DFT results

CaIn2SiO6 (space group Cc), at 4 GPa by r2SCAN => maximum distance from O to its first-shell neighbors 2.492 Å, volume change -3.740 %
cubic NaCs$_2$NF$_6$ (space group #225), P = 6 GPa by r2SCAN+D4+SOC (remark: doubtful) => hole effective mass m$_h$* harmonically averaged over directions 6.685 m0
trigonal TiCu$_2$N$_2$ (space group #164) by r2SCAN => calculated bandgap 0.00 eV
trigonal Zn$_3$Co$_2$MgSi$_2$ (space group #156) by PET-OMat-S (machine-learned potential) => lowest optical-branch frequency at the BZ center (negative for an imaginary mode) 111.1 cm^-1
hexagonal RuMnGe (space group #194) by SevenNet-l3i5 (machine-learned potential) => ΔE$_f$ -0.18 eV atom⁻¹
triclinic RhIr$_2$Se$_8$ (space group #2) by r2SCAN => density of states within about 0.4 eV of the Fermi energy 0.348 states/eV per atom
Hf2Ta6SiGe3 (space group C2) by OFR2 => 589 nm reflectivity 51.29 %, RI at 589 nm 3.755, absorption index k at 589 nm 2.868, RI at 193 nm 2.684, absorption index k at 193 nm 2.377
tetragonal ZnMgS$_2$ (space group #115), +1.5% isotropic strain within the (001) plane by SevenNet-l3i5 (machine-learned potential) => volume per atom 21.9 Å3/atom
orthorhombic Ga$_2$SiSe (space group #39) by vdW-DF-cx => volume per atom 23.9 Å3/atom
tetragonal CoFe$_3$Hf$_4$ (space group #123) by MACE-MPA-0 (machine-learned potential) => lowest optical-branch frequency at the BZ center (negative for an imaginary mode) 54.21 cm^-1
ZrMn2Zn3 (space group P4/mmm), -3% biaxial strain in the (001) plane by N12 => density of states within about 0.4 eV of the Fermi energy 0.794 states/eV per atom, largest on-site spin moment 2.967 μB
tetragonal PbSnPd$_4$Sc$_4$ (space group #128) by PBEsol => volume per atom 18.8 Å3/atom
orthorhombic GaInNAs (space group #25) by PET-OMAD-S (machine-learned potential) => ΔE$_f$ -0.07 eV atom⁻¹
COS (space group R3m) by PBEsol => calculated smallest valence-to-conduction band gap at the same k-point 4.796 eV
NaSrGeNbO6 (space group F-43m) by MACE-MPA-0 (machine-learned potential) => lowest optical-branch frequency at the BZ center (negative for an imaginary mode) -80.37 cm^-1
monoclinic In$_4$Al$_2$Ba$_3$ (space group #12) by HSEsol => volume per atom 31.2 Å3/atom
Hf2ZnAl (space group P4/mmm) by MACE-MPA-0 (machine-learned potential) => Θ$_D$ (elastic) 293.5 K
monoclinic Ba$_2$GeSe$_2$S$_2$ (space group #11) by r2SCAN50 => calculated smallest valence-to-conduction band gap at the same k-point 5.398 eV
cubic Pb$_2$SeTe (space group #227) by PET-OMAD-S (machine-learned potential) => volume per atom 30.9 Å3/atom
trigonal Ni$_7$Ir$_5$ (space group #156) by r2SCAN => density of states within about 0.4 eV of the Fermi energy 1.248 states/eV per atom, DOS spin polarization near E$_F$ -40.82 %, largest on-site spin moment 0.906 μB
monoclinic Cu$_3$Si$_2$GeP$_6$ (space group #5) by HSE06 => calculated bandgap 0.00 eV
SrMg3PbN4 (space group Cm) by PBEsol => volume per atom 14.6 Å3/atom
trigonal KFr$_2$I$_3$ (space group #164), P3m1 ordered phase, 33% dissimilar pairs by PET-MAD-S 1.6+D3(BJ) (machine-learned potential) => Θ$_D$ (elastic) 97.96 K
orthorhombic SnCuHf (space group #62) by MS-B86bl (remark: doubtful: it includes the strain energy of another functional's geometry) => ΔE$_f$ -0.34 eV atom⁻¹
monoclinic BiAgSiSe$_4$ (space group #5), ordered, space group C2 by vdW-DF2 (remark: doubtful: it includes the strain energy of another functional's geometry) => ΔE$_f$ -0.16 eV atom⁻¹
K4CdAsP (space group R3m) by r2SCAN => ΔE$_f$ -0.51 eV atom⁻¹
tetragonal AlIn$_3$As$_2$Sb$_2$ (space group #115), uniaxial strain ∥ [100]: +2.4% by r2SCAN => volume per atom 30.3 Å3/atom
CdCu3S3Se (space group Pmm2) by r2SCAN => ΔE$_f$ -0.35 eV atom⁻¹
rhombohedral BiSn$_2$LaO$_6$ (space group #148) by LAK => average electron effective mass 0.82 m0
LiLaTe2 (space group R-3m) by AM05 => Θ$_D$ (elastic) 197.8 K
tetragonal Pb$_3$ZnIr$_4$Ca$_2$ (space group #115) by TM => ΔE$_f$ 0.02 eV atom⁻¹
tetragonal InRh$_2$Fe (space group #123) by r2SCAN+rVV10 => total magnetic moment per atom 1.17 μB per atom